Formula & Symmetry & Case & Theory & Result \\
\hline
double perovskite Sr$_{2}$YNbO$_{6}$ & - & chlorine interstitial defect (Cl$_{\mathrm{i}}$) & the study of a defect (r2SCAN, against HSE06's band edges) & defect's formation energy in mid-gap, under the growth that favours it 4.24 eV; mid-gap cost of interstitial Cl from its element 2.68 eV \\
triclinic K$_{4}$Cu$_{2}$Te$_{2}$S & P$\bar{1}$ & copper-site nickel (NiCu) & the study of a defect (r2SCAN, against HSE06's band edges) & defect's formation energy in mid-gap, under the growth that favours it 0.47 eV \\
monoclinic NaSr$_{3}$GaAs$_{2}$Te$_{2}$ & P2$_{1}$/c & tellurium-site vacancy (VTe) & the study of a defect (r2SCAN+rVV10, against HSE06's band edges) & defect's formation energy in mid-gap, under the growth that favours it 1.77 eV \\
orthorhombic LiCu$_{3}$SiSe$_{4}$ & Pnma & hydrogen interstitial defect (H$_{\mathrm{i}}$) & the study of a defect (r2SCAN, against HSE06's band edges) & defect's formation energy in mid-gap, under the growth that favours it 1.44 eV \\
trigonal Tl$_{2}$CaSe$_{2}$ & P$\bar{3}$m1 & hydrogen interstitial defect (H$_{\mathrm{i}}$) & the study of a defect (r2SCAN+rVV10, against HSE06's band edges) & defect's formation energy in mid-gap, under the growth that favours it 1.40 eV \\
GeS & Pm & interstitial H & the study of a defect (r2SCAN+rVV10, against HSE06's band edges) & defect's formation energy in mid-gap, under the growth that favours it 1.32 eV \\
orthorhombic BeSiO$_{3}$ & Ibam & nickel interstitial defect (Ni$_{\mathrm{i}}$) & the study of a defect (r2SCAN, against HSE06's band edges) & defect's formation energy in mid-gap, under the growth that favours it 3.02 eV; mid-gap cost of interstitial Ni from its element 3.02 eV \\
Cu2GeO3 & Cc & N on O's site & the study of a defect (r2SCAN, against HSE06's band edges) & defect's formation energy in mid-gap, under the growth that favours it 1.76 eV \\
kyawthuite (BiSbO$_{4}$) & - & chlorine interstitial defect (Cl$_{\mathrm{i}}$) & the study of a defect (r2SCAN, against HSE06's band edges) & defect's formation energy in mid-gap, under the growth that favours it 5.22 eV; mid-gap cost of interstitial Cl from its element 4.02 eV \\
Cu2MgSiTe4 & Pmn21 & interstitial H & the study of a defect (r2SCAN+rVV10, against HSE06's band edges) & defect's formation energy in mid-gap, under the growth that favours it 0.96 eV \\
calcium ferrite-type CaAl2O4 & Pnma & interstitial Ag & the study of a defect (r2SCAN, against HSE06's band edges) & defect's formation energy in mid-gap, under the growth that favours it 8.78 eV; mid-gap cost of interstitial Ag from its element 8.78 eV \\
Mg8Ga11Sn8As27 & I-4 & Ge on Ga's site & the study of a defect (r2SCAN, against HSE06's band edges) & defect's formation energy in mid-gap, under the growth that favours it -0.76 eV \\
trigonal Y$_{6}$Ge$_{2}$RuS$_{14}$ & P3 & hydrogen interstitial defect (H$_{\mathrm{i}}$) & the study of a defect (r2SCAN, against HSE06's band edges) & defect's formation energy in mid-gap, under the growth that favours it 1.43 eV \\
α-Pb3V2O8 & C2 & Tl on Pb's site & the study of a defect (r2SCAN, against HSE06's band edges) & defect's formation energy in mid-gap, under the growth that favours it 0.56 eV \\
rhombohedral Ga$_{3}$Al$_{4}$SbAs$_{6}$ & R3 & hydrogen interstitial defect (H$_{\mathrm{i}}$) & the study of a defect (r2SCAN, against HSE06's band edges) & defect's formation energy in mid-gap, under the growth that favours it 1.70 eV \\
tetragonal KB$_{5}$C & P4mm & hydrogen interstitial defect (H$_{\mathrm{i}}$) & the study of a defect (r2SCAN+rVV10, against HSE06's band edges) & defect's formation energy in mid-gap, under the growth that favours it 2.24 eV; formation energy of interstitial H⁺ at the valence-band top 1.44 eV \\